{"formula": "Ag2BeSnSe4", "sg": "I-4", "case": "carriers: holes", "xc": "HSE06", "minimum vertical separation between the two highest valence bands near the VBM (HSE06) [eV]": 0.10}